DFT results

Formula	Case	Functional	Remark	Zinc-67 hyperfine interaction along the principal axis of weakest coupling [MHz]	Intermediate-magnitude principal value of the ⁶⁷Zn hyperfine tensor [MHz]	⁶⁷Zn HFC tensor eigenvalue of greatest magnitude [MHz]
zinc oxide (ZnO)	K substitutional on Zn, charge 0, spin 1/2, about Cs symmetry, nucleus: Zn with 4 O at 1.95 to 1.98 Å, 4.67 Å from the atom with the most spin, mean of 2 alike	HSE06	the isotropic part lacks core polarization	-1.25	-2.59	-2.90